TiO₂ (amorphous), one N2 molecule, at rest in the lowest-energy site of one cell, centered 2.21 Å from the nearest atom of the pristine glass, shortest contact N–O 2.34 Å | r2SCAN+rVV10 (remark: a learned potential made the glass) | harmonic wavenumber ν̃ of the highest-frequency guest mode in a rigid glass matrix: 2460 cm^-1 | ω_harm of the guest (2nd highest mode, fixed host): 370 cm^-1 | harmonic wavenumber ν̃ of the 3rd highest guest mode in a rigid glass matrix: 280 cm^-1 | 4th highest harmonic frequency of the guest (host atoms fixed): 240 cm^-1 | 5th highest harmonic frequency of the guest (host atoms fixed): 120 cm^-1 | 6th highest harmonic frequency of the guest (host atoms fixed): 90 cm^-1
baddeleyite (ZrO₂), pair made of F substituting for O and Ti substituting for Zr, charge 0, spin 1/2, on the O site with 3 Zr at a mean 2.09 Å, about C1 symmetry, nucleus: Zr with 7 O at 2.07 to 2.26 Å, 3.41 Å from the atom with the most spin | DD-PBE0 on HSE06 geometries | Voronoi spin population of the atom: 0.004 electrons
OH adsorbed on CH₂CHCH₂-precovered Rh(211) with 2.8 CH₂CHCH₂ per nm², A = 1.07 nm² | r2SCAN+rVV10//rev-vdW-DF2 (remark: the same calculation in rev-vdW-DF2 missed its lab check on clean surfaces; the slab's lower magnetic state isn't used) | ΔE_f [H₂O(g)/H₂(g) reference]: -0.37 eV | E_ads − E_ads(clean surface), positive if weaker: 0.33 eV
polar orthorhombic Hf₀.₅Zr₀.₅O₂(111) thin film (space group Pca2_1) with rhodium (111) top and bottom electrodes shorted together, 6 cation planes thick, ordered alloy, fcc Rh strained to fit the film, abrupt single-domain model, polarization counted from cubic fluorite, with 1/2 O added for each outermost cation at its top interface, polarized toward the top interface | PBEsol with a finer k-mesh on r2SCAN+rVV10 geometries (remark: not checked against measurements; includes any change in the interface's reconstruction) | uncorrected ΔE_ox (stoichiometric → oxidised interface, vs. O₂ at 0 K): -2.31 eV per O added
Na₂Si₂O₅ (amorphous), reaction Na-O + H2 → Na-H + H-O of one molecule with one Na-O bond, for cleavage of one typical Na–O bond of length 2.23 Å, Na center bound to 5 O, departing O bound to 1 Si and 3 Na, angles at O of 97°, 97° and 134° to the bond | rev-vdW-DF2 on r2SCAN+rVV10 geometries (remark: barely checked against measurements; a learned potential made the glass; other bonds change too; probably about 0.2 eV too low, to judge by coupled cluster on molecules; the search is unsure in glasses with a metal; the attacked bond doesn't fully break) | energy of the transition state with respect to the separated reactants (free molecule and glass): 1.89 eV | activation barrier ΔE‡ referenced to the molecule's most stable precursor state at the bond: 1.97 eV
NbAl3 in I4/mmm, D022 structure, in tension along [101], other stresses relaxed | GGA-PBEsol (remark: the same calculation in r2SCAN missed its lab check) | ideal strength in tension (first peak of the true stress vs. strain curve): 21.1 GPa
hydroxylated monoclinic HfO₂ (1̄11) facet with 2.3 terminal OH and 2.3 μ-OH groups per nm², surface O atom (bonded to Hf, and to Ta of the adsorbate; accepting an H bond from O; level with the adsorbate-free surface's top heavy atom) beside the adsorbed product of the step O-Ta(NtBu)(NEt2)2* + H2O → O-Ta(NtBu)(NEt2)(OH)* + HNEt2 (earlier: Ta(NtBu)(NEt2)3 binds at O-H and loses NEt2 as HNEt2), coverage 0.76 × 10¹⁴ cm⁻² | r2SCAN+rVV10 (remark: the product may have lower forms) | O–Hf bond length: 2.10 Å | length of the O-Ta bond to the adsorbed species: 1.85 Å | H···A hydrogen-bond length (accepted from O): 2.06 Å
4H-SiC, Ag substituting for Si, 4H, Si(h) site, charge state -1, 2 unpaired electrons | PBEsol (partly with r2SCAN force constants) + T-matrix (remark: not checked against measurements; the defect's scattering is probably a little low; a charged defect's resonance can depend on the cell's size; leaves out scattering by the defect's spin or reorientation; rough, as its electronic state depends on the k-points; the force constants are rough; sensitive to a small gap between the defect's levels) | lowest resonant phonon-scattering frequency, sharp or broad, from the scattering phase shifts: 3.2 THz
a-InGaZnO (In:Ga:Zn = 3:2:1), In atom (bonded to 5 O; 2.59 Å from the defect) at an O vacancy (charge +2; the missing O was bonded to 4 In; nearest metals In at 2.3 Å, In at 2.4 Å, In at 2.6 Å, In at 2.7 Å and Ga at 3.3 Å) | LAK on r2SCAN geometries (remark: such values missed their lab check, which had only other elements; a learned potential made the glass; the structure isn't a minimum in HSE06) | QCC C_Q for In-115: 175 MHz
a-InGaZnO (In:Ga:Zn = 5:1:6), O atom (bonded to 1 Ga and 2 Zn at 1.82 to 1.94 Å), pristine structure from quench run 6 | r²SCAN (remark: such values missed their lab check; a learned potential made the glass) | NQCC C_Q for ¹⁷O: 3.06 MHz | quadrupole asymmetry parameter η: 0.84
Ru(0001), with a quarter layer of O in hcp hollows (2×2), I atom (bonded to Si, and to Ru of the surface; one of 3 alike) of intact adsorbed SiI4, coverage 0.99 per nm² | RPBE ΔSCF on r2SCAN+rVV10 geometries (remark: not checked against measurements; at best metastable, as a reacted form is lower) | ΔBE(I 3d5/2) vs. I bonded to Si in SiI₄(g) (adsorbate-free surface work function Φ added): -1.67 eV
Mg at the Σ11 (332)[1-10] symmetric tilt grain boundary in fcc Al, substituting for Al, 2.67 solute atoms per nm² | r2SCAN + Landauer transport (remark: this method missed its lab check on pure metals' clean boundaries; may not be converged) | change in specific resistance relative to the clean grain boundary: 0.002 fΩ m² | specific resistance: 0.369 fΩ m² | average electron reflection coefficient: 33.9 % | Landauer conductance per unit cross-sectional area: 0.9187 ×10¹⁵ S/m²
nitrogen interfacial diffusion at the coincidence-lattice interface of Cu(111) against Ti(0001), 4:3 coincidence cell, rotation angle 30°, Ti strained by -0.6% and -0.6% | GGA-PBEsol (remark: the same calculation in r2SCAN missed its lab check; an idealized interface; metastable, as the host can rebuild around the defect) | energy penalty for substitutional occupancy by N relative to its most stable state there: 0.90 eV
monoclinic InGaZnO₄ in P2/m, pair made of N substituting for O and a vacant In site, Ga and Zn ordered in rows, charge -1, spin 1/2, on the In site with 6 O at a mean 2.19 Å and the O site with 1 Ga and 3 In at a mean 2.15 Å, about C1 symmetry, nucleus: N with 1 O at 1.35 Å, 1 Ga at 2.00 Å and 1 In at 2.23 Å, part of the defect and with the most spin | r2SCAN on HSE06 geometries (remark: this charge is never the stable one) | Voronoi spin population of the atom: 0.691 electrons
amorphous SiO2 with 4.1 OH per nm², band of the C-C stretch of CH bonded to two C and Hf (one mode per cell) at the reacting site before the step O-H* + (O)2Hf(C5H5)(NMe2)* → (O)3Hf(C5H5)* + HNMe2 (earlier: HfCp(NMe2)3 binds at O-H and loses NMe2 as HNMe2, then the grafted group loses NMe2 as HNMe2 to another O-H), 1.5 nm² cell | rev-vdW-DF2 (remark: one small patch, and a learned potential made the glass) | mean length of the bonds involved in the stretch: 1.422 Å
PH₃ adsorbed on bare rutile-phase GeO₂(110), intact molecule, surface coverage 0.93 nm^-2 | RPBE-D3//r2SCAN+rVV10 (remark: not checked against measurements; depends on the slab's thickness) | adsorption energy, negative when adsorption is favourable: -0.95 eV
the aqueous oxidation of the Si-Si bond of SiF3-SiF3 (a cluster model of silicon) by peracetic acid, 3 further explicit waters, etchant at 1 mol/L, multistep oxidation | ωB97M-V/SMD//B3LYP-D4 (remark: this method missed its lab check) | Gibbs free energy of the reactant complex relative to the separated reactants at 25 °C: -2.8 kJ mol⁻¹ | ΔG_TS1 relative to the sum of the isolated reactants (Si–O bond making, T = 25 °C): -1.2 kJ mol⁻¹ | G_rel of the first intermediate (uncleaved bond) at 25 °C, referenced to the free reactants: -17.5 kJ mol⁻¹ | relative free energy of TS2 at 25 °C (Si-O bond formation, separated reactants taken as zero): 0.2 kJ mol⁻¹ | second-intermediate Gibbs free energy relative to the reactant asymptote, bond whole, 25 °C: -10.9 kJ mol⁻¹ | Gibbs energy of the third intermediate relative to the separated reactants (with the bond whole, 25 °C): -7.0 kJ/mol
hexagonal TiB₂ in P6/mmm, interstitial F atom, lowest-energy site, F coordinated by 1 B and 3 Ti, relative to gas-phase F₂ | r²SCAN (remark: not checked against measurements) | energy of solution ΔE_sol (ZPE not included): 3.72 eV | solution energy E_sol including zero-point energy: 3.79 eV
Hf₂Si₂O₅N₂ (amorphous), reaction Si-N + HCl → Si-Cl + H-N of one molecule with one Si-N bond, at one 1.72 Å bond picked as typical, with the attacked Si bonded to 2 O and 2 N, and the leaving N to 3 Si at angles of 109° and 128° to the bond, before the molecule comes | r2SCAN+rVV10 (remark: a learned potential made the glass) | Bader atomic charge Q of the attacked silicon centre: 3.15 e | Bader charge q(N) of the leaving atom: -2.31 e
rock-salt PbSe in Fm-3m, Ir on Pb's site | DD-RSH-CAM + a hydrogenic model with r2SCAN's band mass (remark: spin-orbit coupling matters here, and is left out; less sure for a partly filled d or f shell; this method missed its lab check) | charge-state transition level (+1/0) referenced to the VBM: 0.54 eV | donor ionization energy (+1/0): 0.00 eV
amorphous gallium-zinc oxide (1:1 Ga:Zn), Ga atom (bonded to 4 O; 3.18 Å from the defect) at an O vacancy holding one H (charge +1; as H on metal; the missing O was bonded to 1 Ga and 2 Zn; nearest metals Zn at 1.6 Å, Zn at 1.9 Å, Ga at 2.8 Å, Ga at 3.2 Å and Ga at 3.4 Å) | LAK on r2SCAN geometries (remark: such values missed their lab check; a learned potential made the glass; includes a lasting rearrangement of the glass) | ⁷¹Ga quadrupole coupling C_Q (eQV_zz/h): 21.2 MHz
amorphous indium-gallium oxide (3:1 In:Ga), O atom (bonded to 2 In and 1 Ga; to 3 In and 1 Ga without the defect; 2.70 Å from the defect) at an O vacancy (charge +2; the missing O was bonded to 2 In and 1 Ga; nearest metals Ga at 2.1 Å, In at 2.5 Å, In at 2.7 Å, In at 3.1 Å and In at 3.2 Å) | LAK on r2SCAN geometries (remark: such values missed their lab check; a learned potential made the glass; the sign means little, as η is near 1) | NQCC C_Q for ¹⁷O: 4.71 MHz
SiCl₃CH₃(ads) → SiCl₂CH₃(ads) + Cl(ads) on Ti₅Si₃(0001) with mixed Si/Ti termination | RPBE//rev-vdW-DF2 (remark: the program warned about an electronic state; no saddle was found on the path; the reactant is unbound in this method, so this means little) | proposed-path barrier height above the adsorbed initial state: 0.00 eV
short-circuited Pt(111)/wurtzite Al₀.₆₇Sc₀.₃₃N(0001)/Pt(111) capacitor, 8 cation planes thick, ordered alloy with zigzag chains of the rarer cation, fcc Pt strained to fit the film, single domain, with 1/3 F added for each outermost cation at its top interface, at the bottom electrode | spin-polarized r2SCAN+rVV10 on geometries relaxed without spin (remark: the same calculation in r2SCAN+rVV10 missed its lab check; an interface reacted; includes any change in the interface's bonding) | ferroelectric modulation of the electron barrier height (polarisation away from minus towards the electrode): -0.46 eV
amorphous indium-zinc oxide (5:1 In:Zn), O atom (of a hydroxyl; neighbours In at 2.16 Å (which has 6 O), In at 2.25 Å (5 O); H at 0.981 Å; 0.98 Å from the defect) at interstitial H (charge +1; as a hydroxyl; nearest metals In at 2.6 Å, In at 2.6 Å, In at 2.6 Å, In at 2.8 Å and In at 3.4 Å), convolved with a 1 eV broadening function, energies calibrated on the observed peak of ZnO | LAK with a full core hole on r2SCAN geometries (remark: not checked against measurements; a learned potential made the glass) | O K-edge XAS peak cross-section (1st of 3 peaks): 0.97 Mb | cross section at the 2nd of 3 maxima in the O K-edge NEXAFS: 0.90 Mb | photoabsorption cross-section σ at the 3rd of 3 O K-edge peaks: 0.40 Mb
gaseous Ag(PH3), name: (phosphine)silver | binary-encounter-Bethe (BEB) theory on G0W0 levels//ωB97X-D3(BJ) (remark: not checked against measurements) | 8 eV total electron ionisation (EI) cross-section: 0.997 Å² | 10 eV total electron ionisation (EI) cross-section: 1.68 Å² | 12 eV total electron ionisation (EI) cross-section: 2.42 Å² | 15 eV total electron ionisation (EI) cross-section: 3.89 Å² | 20 eV total electron ionisation (EI) cross-section: 6.39 Å² | 30 eV total electron ionisation (EI) cross-section: 9.44 Å²
tetragonal MgZnSe₂ in P4̄m2, interstitial F atom, alloy with ordered site occupancies | r2SCAN+rVV10 with HSE06 band edges (remark: a lower state may be missing) | most positive thermodynamically stable charge state: 1 e | q_min (lowest stable charge state): -1 e
amorphous In-Ga-Zn oxide (In:Ga:Zn = 1:4:1), In atom (bonded to 6 O; 3.50 Å from the defect) at interstitial H (charge -1; as H on metal; nearest metals In at 1.7 Å, Ga at 2.6 Å, In at 2.7 Å, Ga at 2.8 Å and Zn at 2.8 Å) | r²SCAN (remark: such values missed their lab check, which had only other elements; a learned potential made the glass; usually not the lowest form at this charge) | QCC C_Q for In-115: -174 MHz | quadrupole asymmetry parameter η: 0.85
second saddle point along the reaction coordinate for Si–O cleavage by HF₂⁻ in water (SiO₂ modeled as a Si(OH)₂F-OSiH₃ cluster), 6 further explicit waters, etchant at 1 mol/L, associative path; at this point: H transfer | B3LYP-D4/C-PCM | length of the Si–O bond to the leaving group: 1.851 Å | magnitude of the imaginary vibrational frequency: 80 cm^-1
hydroxylated α-Al2O3(0001), with 15.3 bridging OH per nm², band of the bend of OH bonded to two Al (the highest in wavenumber of 4 such; one mode per cell) at the reacting site after the step O-SiMe3* + AlMe3 → O-AlMe2* + SiMe4 (earlier: SiMe3(NMe2) binds at O-H and loses NMe2 as HNMe2), 1.4 nm² cell | r2SCAN+rVV10 (remark: such values missed their lab check in r2SCAN+rVV10; the product may have lower forms) | harmonic frequency ω: 1026 cm^-1 | harmonic vibrational frequency upon H-to-D isotopic substitution: 761 cm^-1
gaseous guan, name: the neutral radical of the N,N'-diisopropyl-2-dimethylamidoguanidinato ligand | G0W0@ωB97X-D3(BJ)//ωB97X-D3(BJ) (remark: not checked against measurements) | binding energy of occupied level 25, counted from the highest, with levels of like energy grouped: 22.3 eV | binding energy of occupied level 26, counted from the highest, with levels of like energy grouped: 22.9 eV | binding energy of occupied level 27, counted from the highest, with levels of like energy grouped: 23.7 eV | binding energy of occupied level 28, counted from the highest, with levels of like energy grouped: 24.6 eV | binding energy of occupied level 29, counted from the highest, with levels of like energy grouped: 26.9 eV | binding energy of occupied level 30, counted from the highest, with levels of like energy grouped: 27.6 eV
Pt(111) (clean surface), ordered monolayer of the sulfonic acid C8H18O3S (R-SO3H → RSO3* + ½ H2, R = octyl) | BEEF-vdW on rev-vdW-DF2 geometries (remark: not checked against measurements; a small difference, which magnifies errors; at one density or more, includes a rearrangement of the surface) | energy change per molecule added on taking the packing density from 3.75 to 4.28 per nm² (negative if energy is released): -0.7 eV | energy change per molecule added on taking the packing density from 4.28 to 5.00 per nm² (negative if energy is released): 1.0 eV